crystal & space group & case & method & remark & result \\
\hline
an isolated pair of neutral K and Te atoms & - & lowest electronic state found, relative to the separate atoms & scalar-relativistic ωB97M-V & not checked against measurements & potential energy of interaction with the atoms 0.25 Å apart 10201.0 eV; potential energy of interaction with the atoms 0.3 Å apart 6716.3 eV; potential energy of interaction with the atoms 0.35 Å apart 4532.1 eV; potential energy of interaction with the atoms 0.4 Å apart 3186.9 eV; potential energy of interaction with the atoms 0.45 Å apart 2320.6 eV; potential energy of interaction with the atoms 0.5 Å apart 1742.7 eV \\
isolated neutral Ti–Mo diatomic system & - & lowest electronic state found, interaction energy divided by the bare nuclear Coulomb repulsion & scalar-relativistic r2SCAN & not checked against measurements; r2SCAN's free Ti atom has a configuration that isn't the lowest in CCSD(T) & screening function at r = 0.9 Å 0.0117; screening function at r = 1 Å 0.00764; screening function at r = 1.1 Å 0.00495; screening function at r = 1.2 Å 0.00310; screening function at r = 1.3 Å 0.00183; screening function at r = 1.4 Å 0.000970 \\
dissociative electron capture by gaseous PtCl(CO)$_2$ to give Pt(CO)$_2$ + Cl⁻ & - & - & r2SCAN-D4//ωB97X-D3(BJ) & not checked against measurements & reaction threshold energy from thermochemistry at 0 K -1.26 eV \\
amorphous In-Ga-Zn-O (In:Ga:Zn = 2:1:1) & - & Zn atom (bonded to 4 O; 3.58 Å from the defect) at an O vacancy (charge +2; the missing O was bonded to 1 In and 2 Ga; nearest metals Ga at 2.3 Å, In at 2.5 Å, Ga at 2.6 Å, In at 3.1 Å and In at 3.6 Å) & r²SCAN & not checked against measurements; a learned potential made the glass; without the cell's charged background, about 0.2 eV higher per unit of positive charge; with the core hole its sign may differ & Zn 1s XPS binding energy shift (initial-state approximation) referenced to the mean of all Zn sites in the defect-free film -0.13 eV; defect-induced initial-state shift in the Zn 1s binding energy of the same atom -0.08 eV \\
Ge (germanium) & Fd$\bar{3}$m & ordered alloy with Sn substituting for 1 of 2 Ge atoms, cell formula GeSn, SG F$\bar{4}$3m, charge 0, tensile axis [111], other σ$_{ij}$ = 0 & r²SCAN & - & lateral strain in the [1$\bar{1}$0] direction at 15% elongation -1.7 %; lateral strain in the [1$\bar{1}$0] direction at 17.5% elongation -2.0 %; lateral strain in the [1$\bar{1}$0] direction at 20% elongation -2.3 %; lateral strain in the [1$\bar{1}$0] direction at 22.5% elongation -2.5 % \\
α-cristobalite SiO$_2$(101) with 4.9 single Si-OH groups per nm² & - & reaction O-AlEt2* + H2O + H2O → O-AlEt(OH)* + C2H6 + H2O (co-reactant's ligand exchange; following O-H* + AlEt3 → O-AlEt2* + C2H6; the grafted Al is bonded to one O and one OH of the surface), 1.63 nm² slab cell & r2SCAN+rVV10 & - & TS distance between the H and O atoms that become bonded 1.00 Å; TS distance between the H and C atoms that become bonded 1.53 Å; TS distance between the Al and O atoms that become bonded 1.80 Å; R(O-H) in the transition-state geometry, shorter of the two bonds broken 1.13 Å; TS bond length of the longer of the two O–H bonds that are cleaved 1.65 Å; d(Al–C) at the TS (bond cleaved) 2.08 Å \\
C (carbon) & Fd$\bar{3}$m & embedded four-layer slab with hexagonal stacking on (111), for the two interfaces together & r²SCAN & not checked against measurements & fault energy per unit area 637 mJ/m²; unrelaxed fault energy 746 mJ/m² \\
a Ge vacancy near the interface of SiO2 on Si0.75Ge0.25(001) strained to Si & - & 6.3 Å into the Si0.75Ge0.25 from interface 1, at a site bonded to 1 Ge + 3 Si & r²SCAN & one site in one model; one charge is only metastable; a nearby site is lower; a lower state of another sort isn't counted; the same calculation in HSE06 missed its lab check & trap energy E$_T$ − E$_V$ for the +1/0 transition, with respect to the Si$_{0.75}$Ge$_{0.25}$ valence band -0.20 eV \\
isolated neutral P–Hg diatomic system & - & most stable electronic state found, E = 0 for the dissociated atoms & scalar-relativistic MP2 & not checked against measurements & potential energy of interaction with the atoms 0.5 Å apart 1723.2 eV; potential energy of interaction with the atoms 0.6 Å apart 969.0 eV; potential energy of interaction with the atoms 0.7 Å apart 582.0 eV; potential energy of interaction with the atoms 0.8 Å apart 358.3 eV; potential energy of interaction with the atoms 0.9 Å apart 221.6 eV; potential energy of interaction with the atoms 1 Å apart 138.2 eV \\
unpassivated MgO(100) surface & - & reaction Mg* + BBr3(g) → [1 B in Mg's place, with 1 Br adsorbed]* + MgBr2(g) at a top Mg atom (originally bonded to 5 O), lateral cell area of 1.41 nm² & ωB97M-V//r2SCAN+rVV10 & not checked against measurements & reaction energy for the conversion step -0.04 eV \\
the gas-phase reaction SnF4 + H2S → SnF3(SH) + HF & - & - & ωB97M(2)//PBE0-D3(BJ) & not checked against measurements; the barrier from the reactants' complex may be much higher & apparent enthalpy barrier of the single step at 298 K, relative to infinitely separated reactants 15.7 kJ mol⁻¹ \\
Ru(OH) adsorbed on Ru(10-15) & - & - & RPBE//rev-vdW-DF2 & the same calculation in rev-vdW-DF2 missed its lab check & formation energy E$_f$ with respect to solid ruthenium and gaseous H$_2$O and H$_2$ -0.10 eV \\
bare Cu(111) slab & - & surface Cu atom (bonded to 9 Cu, and to Si of the adsorbate; level with the adsorbate-free surface's top heavy atom; one of 3 alike) beside reacted SiCl2 (split into ClSi (on Cu) and Cl (on Cu)), coverage 1.14 × 10¹⁴ cm⁻² & r2SCAN ΔSCF on r2SCAN+rVV10 geometries & its lab check passed, but had no case like this; other products may be lower & binding energy of the Cu 2p3/2 photoemission line (zero at the Fermi level, calibrated using one measured line) 933.08 eV; Cu 2p3/2 relative binding energy (substrate line set to zero) 0.27 eV; Cu 2p3/2 CLS in the initial-state approximation, relative to the substrate peak 0.38 eV; final-state component of the Cu 2p3/2 CLS (referenced to the substrate line) -0.11 eV \\
amorphous InGaZnO4 & - & Zn atom (bonded to 5 O at 1.94 to 2.29 Å), defect-free, quenched sample 5 & LAK on r2SCAN geometries & such values missed their lab check; a learned potential made the glass & ⁶⁷Zn quadrupolar coupling constant C_Q 23.0 MHz \\
few-layer WS$_2$ (5 layers, stacked AbA BaB AbA BaB AbA) & - & site order: bottom to top, uppercase = anion & rev-vdW-DF2 with spin-orbit coupling & not checked against measurements & zone-center VBM energy with the top-side vacuum level set to zero -5.367 eV; layer-projected weight of the valence band maximum (VBM) on layer 1 from the bottom 6 %; layer-projected weight of the valence band maximum (VBM) on layer 2 from the bottom 26 %; layer-projected weight of the valence band maximum (VBM) on layer 3 from the bottom 37 %; layer-projected weight of the valence band maximum (VBM) on layer 4 from the bottom 26 %; layer-projected weight of the valence band maximum (VBM) on layer 5 from the bottom 6 % \\
diamond cubic Si & Fd-3m & Zn on Si's site next to interstitial F, charge +1, spin 1, about Cs symmetry, nucleus: Si with 3 Si at 2.32 to 2.34 Å and 1 Zn at 2.42 Å, 4.2 Å from the atom with the most spin, mean of 2 alike & HSE06 & the ground state is unsure; not fully relaxed; sensitive to the k-mesh & Voronoi spin population of the atom 0.242 electrons; s-orbital spin population in the atom's PAW sphere 0.007 electrons; p-orbital spin population in the atom's PAW sphere 0.102 electrons; integrated d spin density inside the atomic PAW sphere 0.003 electrons \\